Simulation summary

[r2SCAN meta-GGA] monoclinic ordered SnS0.8Te0.2 in C2/m, #12: mean distance from the Sn site to its 6 nearest neighbours = 2.978 Å
[r2SCAN+D3(BJ)] monoclinic SnZrS3Se in Cm, #8: mean distance from the Sn site to its 6 nearest neighbours = 2.616 Å